Relaxed structures from a DFT study of P on Si's site at the C core of the 90° Shockley partial in SiC (F-43m)

They can include metastable forms and reference structures, such as a clean host or a free molecule. Learned potentials proposed many of the starting structures, and made any amorphous part.

The defect in the dipole's cell (C288PSi287, net moment 0.9 μB), relaxed in r2SCAN:
576
Lattice="15.0888 -15.1411 0.0158 16.9147 15.1411 -0.0209 0 0 12.3218" pbc="T T T"
Si 17.457 -12.286 0.012
C 12.054 -10.415 0.01
Si 13.836 -9.777 0.009
C 8.444 -7.882 0.016
Si 15.608 -7.253 0.006
Si 20.9 -7.258 0.006
C 15.649 -5.364 0.003
C 20.925 -5.382 0.008
Si 22.683 -4.775 0.028
Si 6.602 -4.695 0.011
Si 17.433 -4.731 0.003
C 22.753 -2.9 0.026
C 27.843 -2.918 0.007
C 6.526 -2.803 0.006
C 12.196 -2.824 0
C 17.539 -2.845 0
Si 2.875 -2.196 0.011
Si 14.034 -2.198 0.002
C 2.614 -0.309 0.032
C 14.296 -0.314 0.004
Si 0.81 0.321 0.004
Si 6.051 0.36 0.017
C 16.281 2.212 -0.002
C 27.266 2.157 0.004
Si 18.081 2.843 -0.005
Si 29.043 2.831 -0.007
Si 12.827 2.897 0.001
C 18.156 4.735 0.001
C 23.551 4.681 0.027
C 12.867 4.765 0.006
Si 25.352 5.332 0.004
Si 14.632 5.376 0.003
Si 19.952 5.354 0.004
C 9.333 7.254 -0.009
C 14.635 7.255 0.007
C 19.968 7.253 0.002
Si 11.104 7.85 0.018
Si 16.402 7.886 0
Si 21.758 7.888 0.006
C 11.067 9.714 0.041
C 16.361 9.774 -0.004
C 21.732 9.79 -0.004
Si 12.824 10.355 0.003
Si 18.128 10.408 -0.007
C 18.029 12.298 -0.015
Si 14.471 12.907 -0.018
Si 10.916 0.498 0.139
Si 23.542 2.755 0.063
Si 24.523 -2.32 0.175
C 25.055 -0.5 0.604
Si 8.816 0.504 1.166
C 26.59 -0.495 1.315
C 9.411 -2.733 1.449
C 13.051 -12.936 1.546
Si 14.813 -12.295 1.55
C 14.737 -10.407 1.548
C 20.029 -10.367 1.531
Si 16.504 -9.771 1.548
C 11.131 -7.887 1.546
C 16.49 -7.885 1.545
C 21.773 -7.882 1.538
Si 12.93 -7.253 1.548
Si 18.257 -7.25 1.545
C 12.969 -5.353 1.547
C 18.291 -5.37 1.543
C 23.539 -5.444 1.55
C 7.551 -5.297 1.547
Si 9.37 -4.661 1.509
Si 14.773 -4.728 1.545
C 20.149 -2.869 1.54
C 14.88 -2.838 1.547
Si 11.34 -2.151 1.526
Si 16.694 -2.203 1.54
C 22.173 -0.382 1.489
C 16.939 -0.318 1.526
Si 18.759 0.313 1.499
Si 30.173 0.312 1.511
C 3.26 2.228 1.533
C 13.649 2.221 1.542
C 18.963 2.2 1.528
C 8.449 2.32 1.466
Si 15.428 2.849 1.541
Si 20.794 2.804 1.532
Si 4.981 2.902 1.517
Si 10.2 2.948 1.524
C 15.497 4.738 1.543
C 20.849 4.709 1.542
C 26.245 4.666 1.538
C 10.217 4.801 1.537
Si 6.694 5.4 1.509
Si 11.99 5.38 1.545
Si 17.277 5.367 1.541
C 17.291 7.26 1.541
C 22.669 7.252 1.548
Si 13.747 7.872 1.547
Si 19.073 7.89 1.54
C 13.707 9.749 1.547
C 19.04 9.787 1.536
Si 15.46 10.394 1.536
Si 20.822 10.43 1.535
C 15.369 12.28 1.524
Si 17.109 12.929 1.523
C 16.885 14.82 1.518
Si 11.131 -9.802 1.551
Si 23.541 -7.294 1.551
Si 7.546 -7.23 1.558
Si 25.289 -4.835 1.625
Si 20.059 -4.75 1.551
C 3.824 -2.813 1.555
Si 21.919 -2.267 1.558
Si 26.966 -2.328 1.555
Si 5.611 -2.145 1.568
C 5.336 -0.257 1.613
C 11.759 -0.297 1.591
Si 3.48 0.342 1.564
Si 13.504 0.328 1.56
Si 26.268 2.73 1.552
Si 22.655 5.329 1.567
C 11.984 7.246 1.556
C 25.262 -2.995 1.716
C 24.384 2.107 1.655
Si 23.919 0.236 1.867
C 9.094 -0.276 2.893
Si 8.603 -2.105 3.021
C 29.277 -0.337 3.01
Si 21.338 0.272 3.018
Si 27.402 0.267 2.963
Si 7.578 2.946 3.014
C 7.578 4.803 3.043
C 15.714 -12.927 3.089
Si 17.463 -12.287 3.092
C 12.05 -10.423 3.088
C 17.394 -10.403 3.087
Si 13.833 -9.782 3.087
Si 19.147 -9.761 3.081
C 8.444 -7.884 3.096
C 13.823 -7.888 3.086
C 19.13 -7.888 3.083
Si 15.606 -7.255 3.085
Si 20.89 -7.274 3.081
Si 10.238 -7.23 3.084
C 15.646 -5.367 3.084
C 20.902 -5.416 3.085
C 10.259 -5.303 3.071
Si 22.663 -4.842 3.092
Si 12.083 -4.704 3.087
Si 17.428 -4.732 3.083
Si 6.654 -4.638 3.093
C 22.676 -3.019 3.089
C 27.846 -2.903 3.102
C 12.166 -2.806 3.096
C 17.535 -2.848 3.08
C 6.646 -2.669 3.092
Si 2.867 -2.199 3.088
Si 14.026 -2.191 3.091
Si 19.32 -2.22 3.077
C 2.622 -0.308 3.087
C 14.3 -0.309 3.112
C 19.548 -0.334 3.056
Si 0.822 0.322 3.07
Si 10.868 0.348 3.091
Si 16.106 0.322 3.086
C 11.015 2.243 3.06
C 16.288 2.212 3.078
C 21.66 2.157 3.096
C 27.243 2.163 3.064
C 5.822 2.352 3.068
Si 18.088 2.841 3.073
Si 29.032 2.82 3.06
Si 12.792 2.854 3.077
C 12.845 4.738 3.084
C 18.161 4.735 3.078
C 23.548 4.682 3.128
Si 25.353 5.33 3.086
Si 9.34 5.4 3.074
Si 14.62 5.362 3.083
Si 19.959 5.357 3.082
C 14.626 7.245 3.085
C 9.334 7.257 3.083
C 19.978 7.264 3.08
Si 11.105 7.847 3.103
Si 16.396 7.881 3.081
Si 21.773 7.904 3.084
C 11.085 9.701 3.13
C 16.355 9.77 3.077
C 21.763 9.829 3.075
Si 12.824 10.359 3.095
Si 18.123 10.405 3.073
C 18.024 12.295 3.064
Si 14.465 12.917 3.056
Si 6.014 0.5 3.215
Si 23.532 2.76 3.184
Si 24.356 -2.344 3.267
C 23.846 -0.514 3.73
Si 8.108 0.51 4.251
C 22.307 -0.502 4.403
C 26.734 -0.381 4.547
C 8.438 2.322 4.55
C 13.037 -12.939 4.622
Si 14.808 -12.301 4.628
C 14.734 -10.411 4.629
C 20.028 -10.364 4.63
Si 11.15 -9.78 4.629
Si 16.502 -9.774 4.627
C 11.141 -7.874 4.623
C 16.488 -7.888 4.626
C 21.775 -7.88 4.622
Si 18.254 -7.254 4.622
Si 23.541 -7.283 4.638
Si 7.545 -7.231 4.637
Si 12.936 -7.248 4.625
C 12.974 -5.353 4.623
C 18.286 -5.376 4.625
C 7.551 -5.301 4.632
Si 20.053 -4.763 4.619
Si 9.367 -4.663 4.622
Si 14.777 -4.729 4.625
C 20.134 -2.892 4.621
C 3.807 -2.832 4.623
C 14.887 -2.842 4.625
C 9.404 -2.735 4.619
Si 21.901 -2.324 4.607
Si 26.96 -2.27 4.631
Si 16.697 -2.203 4.621
Si 5.576 -2.146 4.628
C 16.942 -0.319 4.622
Si 3.418 0.334 4.646
Si 13.44 0.339 4.646
Si 18.741 0.317 4.603
Si 30.153 0.309 4.57
C 3.253 2.228 4.622
C 13.638 2.223 4.621
C 18.952 2.205 4.617
Si 15.426 2.846 4.617
Si 20.776 2.819 4.621
Si 26.339 2.809 4.637
Si 4.977 2.908 4.62
Si 10.194 2.903 4.599
C 15.494 4.735 4.621
C 20.842 4.719 4.627
C 26.28 4.712 4.622
C 10.212 4.774 4.611
Si 22.648 5.341 4.648
Si 6.696 5.399 4.593
Si 11.984 5.37 4.627
Si 17.277 5.364 4.619
C 11.982 7.239 4.641
C 17.289 7.256 4.62
C 22.666 7.259 4.63
Si 13.747 7.866 4.628
Si 19.071 7.885 4.619
C 13.709 9.741 4.63
C 19.036 9.78 4.613
Si 15.46 10.395 4.617
Si 20.816 10.421 4.613
C 15.367 12.285 4.602
Si 17.11 12.931 4.602
C 16.887 14.823 4.584
C 23.541 -5.428 4.655
Si 25.297 -4.823 4.684
C 25.276 -2.974 4.74
Si 11.297 -2.154 4.652
C 5.163 -0.282 4.682
C 11.577 -0.267 4.694
C 24.557 2.142 4.74
Si 24.989 0.263 4.95
C 7.825 -0.283 5.961
Si 21.511 0.258 6.048
Si 19.331 -2.215 6.149
Si 8.322 -2.138 6.093
C 19.637 -0.338 6.103
C 29.36 -0.34 6.126
Si 27.568 0.265 6.08
C 21.692 2.154 6.14
C 5.873 2.257 6.145
Si 7.588 2.932 6.102
C 7.578 4.792 6.128
C 18.029 12.298 6.146
Si 14.471 12.908 6.143
C 15.708 -12.927 6.17
Si 17.457 -12.286 6.172
C 12.054 -10.415 6.171
C 17.394 -10.398 6.168
Si 13.836 -9.777 6.17
Si 19.145 -9.744 6.162
C 8.444 -7.881 6.177
C 13.824 -7.883 6.168
C 19.136 -7.869 6.164
Si 15.608 -7.253 6.167
Si 20.9 -7.257 6.158
Si 10.242 -7.24 6.164
C 15.65 -5.364 6.169
C 20.925 -5.381 6.166
C 10.273 -5.328 6.151
Si 22.683 -4.774 6.177
Si 6.602 -4.695 6.171
Si 12.092 -4.714 6.163
Si 17.433 -4.731 6.165
C 22.753 -2.9 6.184
C 27.842 -2.917 6.169
C 6.526 -2.803 6.167
C 12.196 -2.824 6.161
C 17.54 -2.845 6.163
Si 2.875 -2.196 6.172
Si 14.034 -2.198 6.163
C 2.614 -0.309 6.193
C 14.296 -0.314 6.164
Si 0.81 0.321 6.165
Si 16.094 0.324 6.152
Si 6.051 0.36 6.177
C 16.281 2.212 6.159
C 27.267 2.157 6.166
C 11.072 2.347 6.153
Si 18.081 2.843 6.155
Si 23.543 2.757 6.225
Si 29.044 2.831 6.154
Si 12.827 2.897 6.161
C 18.156 4.735 6.161
C 23.551 4.682 6.189
C 12.867 4.765 6.166
Si 25.352 5.333 6.165
Si 9.342 5.389 6.151
Si 14.632 5.376 6.163
Si 19.952 5.354 6.165
C 9.333 7.255 6.166
C 14.635 7.255 6.167
C 19.968 7.253 6.163
Si 11.103 7.851 6.183
Si 16.402 7.886 6.16
Si 21.758 7.888 6.167
C 11.066 9.716 6.216
C 16.361 9.774 6.156
C 21.732 9.79 6.157
Si 12.824 10.356 6.17
Si 18.128 10.408 6.153
Si 24.524 -2.318 6.327
Si 10.916 0.498 6.299
C 25.057 -0.5 6.764
Si 8.817 0.503 7.326
C 26.59 -0.494 7.476
C 9.411 -2.733 7.61
C 8.449 2.319 7.627
C 13.052 -12.935 7.707
Si 14.814 -12.294 7.711
C 14.739 -10.406 7.71
C 20.03 -10.365 7.692
Si 11.132 -9.802 7.712
Si 16.506 -9.77 7.708
C 11.131 -7.887 7.708
C 16.494 -7.883 7.707
C 21.774 -7.881 7.698
Si 12.93 -7.252 7.709
Si 23.539 -7.305 7.722
Si 7.546 -7.231 7.719
Si 18.261 -7.249 7.703
C 12.968 -5.353 7.709
C 18.305 -5.368 7.712
C 7.551 -5.297 7.708
Si 9.369 -4.661 7.669
Si 14.773 -4.728 7.707
Si 20.067 -4.74 7.692
C 20.151 -2.867 7.703
C 3.824 -2.813 7.716
C 14.88 -2.837 7.709
Si 21.915 -2.271 7.701
Si 26.968 -2.325 7.715
Si 11.34 -2.151 7.687
Si 16.693 -2.201 7.701
Si 5.611 -2.145 7.729
C 22.175 -0.392 7.654
C 16.938 -0.317 7.687
Si 3.48 0.343 7.724
Si 13.504 0.328 7.72
Si 18.758 0.314 7.658
Si 30.174 0.312 7.672
C 3.26 2.229 7.694
C 13.649 2.221 7.702
C 18.962 2.201 7.689
Si 26.269 2.729 7.713
Si 15.428 2.849 7.701
Si 20.794 2.804 7.694
Si 4.982 2.902 7.677
Si 10.202 2.944 7.685
C 15.497 4.737 7.703
C 20.849 4.709 7.704
C 26.244 4.666 7.7
C 10.219 4.797 7.699
Si 22.655 5.329 7.728
Si 6.695 5.396 7.668
Si 11.992 5.378 7.706
Si 17.277 5.367 7.702
C 11.988 7.244 7.718
C 17.291 7.26 7.702
C 22.668 7.252 7.71
Si 13.75 7.871 7.708
Si 19.073 7.89 7.701
C 13.711 9.748 7.709
C 19.041 9.787 7.696
Si 15.464 10.394 7.697
Si 20.822 10.43 7.696
C 15.369 12.28 7.684
Si 17.11 12.93 7.684
C 16.886 14.821 7.68
C 23.511 -5.424 7.775
Si 25.3 -4.828 7.796
C 5.336 -0.256 7.774
C 11.759 -0.297 7.751
C 24.383 2.105 7.818
C 25.26 -2.991 7.877
Si 23.921 0.233 8.025
C 9.094 -0.276 9.054
Si 27.403 0.267 9.124
C 15.716 -12.925 9.25
C 12.051 -10.422 9.249
C 17.398 -10.398 9.248
Si 13.834 -9.781 9.248
Si 19.151 -9.758 9.242
C 13.825 -7.887 9.247
C 19.14 -7.875 9.244
Si 15.607 -7.254 9.246
Si 20.904 -7.286 9.242
Si 10.238 -7.23 9.245
C 15.649 -5.366 9.245
C 20.965 -5.395 9.247
C 10.259 -5.303 9.232
Si 12.082 -4.704 9.248
Si 17.431 -4.73 9.244
C 17.536 -2.847 9.241
Si 2.867 -2.199 9.249
Si 19.317 -2.217 9.239
Si 8.603 -2.105 9.182
C 2.623 -0.307 9.248
C 19.546 -0.334 9.217
C 29.277 -0.337 9.171
Si 0.823 0.323 9.231
Si 16.105 0.323 9.247
Si 21.334 0.268 9.178
C 11.016 2.24 9.221
C 16.288 2.212 9.239
C 27.243 2.162 9.225
C 5.822 2.352 9.229
Si 18.087 2.841 9.234
Si 29.033 2.82 9.221
Si 7.579 2.944 9.175
Si 12.793 2.852 9.237
C 12.847 4.736 9.245
C 18.161 4.736 9.239
C 7.579 4.802 9.203
Si 25.352 5.329 9.247
Si 9.344 5.392 9.235
Si 14.622 5.361 9.243
Si 19.958 5.358 9.243
C 14.629 7.244 9.246
C 9.338 7.252 9.244
C 19.978 7.264 9.241
Si 16.398 7.881 9.242
Si 21.773 7.905 9.245
C 16.359 9.77 9.238
C 21.763 9.829 9.236
Si 18.125 10.406 9.234
C 18.025 12.295 9.225
Si 14.467 12.917 9.217
Si 17.465 -12.285 9.253
C 8.443 -7.884 9.257
P 22.667 -4.836 9.256
Si 6.654 -4.638 9.254
C 22.681 -3.073 9.258
C 27.847 -2.904 9.263
C 12.166 -2.805 9.257
C 6.646 -2.669 9.253
Si 14.025 -2.191 9.252
C 14.3 -0.309 9.273
Si 10.868 0.347 9.252
C 21.66 2.152 9.257
Si 23.531 2.758 9.345
C 23.547 4.68 9.289
Si 11.112 7.842 9.264
C 11.09 9.698 9.291
Si 12.833 10.358 9.255
Si 24.371 -2.35 9.43
Si 6.015 0.5 9.376
C 23.842 -0.534 9.886
Si 8.108 0.509 10.412
C 22.304 -0.521 10.552
C 26.732 -0.383 10.707
Si 30.153 0.31 10.731
C 8.438 2.322 10.711
C 16.888 14.824 10.744
C 13.038 -12.939 10.783
Si 14.808 -12.3 10.789
C 14.735 -10.409 10.789
C 20.029 -10.362 10.792
Si 11.149 -9.781 10.79
Si 16.503 -9.773 10.789
C 11.14 -7.874 10.784
C 16.491 -7.886 10.786
C 21.776 -7.88 10.784
Si 18.258 -7.254 10.786
Si 23.54 -7.296 10.789
Si 7.545 -7.232 10.798
Si 12.935 -7.248 10.786
C 12.973 -5.353 10.783
C 18.299 -5.376 10.778
C 23.513 -5.409 10.753
C 7.551 -5.301 10.793
Si 20.059 -4.754 10.8
Si 25.309 -4.818 10.836
Si 9.366 -4.664 10.783
Si 14.775 -4.728 10.785
C 20.135 -2.891 10.781
C 3.807 -2.832 10.784
C 14.887 -2.842 10.785
C 9.403 -2.735 10.78
Si 21.897 -2.333 10.788
Si 26.964 -2.27 10.794
Si 11.297 -2.154 10.813
Si 16.695 -2.202 10.782
Si 5.576 -2.146 10.789
C 5.163 -0.282 10.843
C 16.941 -0.318 10.782
Si 3.418 0.334 10.807
Si 13.44 0.339 10.808
Si 18.739 0.317 10.764
C 3.253 2.229 10.783
C 13.638 2.222 10.782
C 18.951 2.206 10.778
Si 15.426 2.846 10.779
Si 20.774 2.819 10.781
Si 26.337 2.806 10.797
Si 4.978 2.908 10.781
Si 10.196 2.899 10.76
C 15.495 4.735 10.783
C 20.842 4.719 10.787
C 26.278 4.709 10.782
C 10.215 4.769 10.771
Si 22.648 5.341 10.809
Si 6.697 5.394 10.756
Si 11.986 5.367 10.788
Si 17.277 5.364 10.78
C 11.986 7.236 10.799
C 17.29 7.256 10.781
C 22.665 7.259 10.791
Si 13.75 7.865 10.788
Si 19.071 7.885 10.781
C 13.714 9.741 10.789
C 19.037 9.78 10.774
Si 15.463 10.395 10.777
Si 20.816 10.421 10.775
C 15.368 12.285 10.763
Si 17.11 12.931 10.763
C 25.278 -2.975 10.903
C 11.577 -0.268 10.856
C 24.554 2.134 10.898
Si 24.986 0.255 11.111
C 7.825 -0.283 12.122
Si 21.507 0.258 12.211
Si 27.566 0.265 12.242
C 15.708 -12.927 12.331
C 17.394 -10.398 12.329
Si 19.145 -9.744 12.325
C 13.824 -7.883 12.328
C 19.136 -7.87 12.325
Si 10.242 -7.24 12.325
C 10.273 -5.328 12.312
Si 12.092 -4.714 12.323
Si 19.33 -2.216 12.318
Si 8.322 -2.138 12.255
C 19.635 -0.338 12.262
C 29.359 -0.34 12.286
Si 16.094 0.324 12.313
C 21.691 2.154 12.296
C 5.873 2.257 12.306
C 11.072 2.347 12.315
Si 7.588 2.932 12.263
C 7.578 4.791 12.289
Si 9.342 5.388 12.307
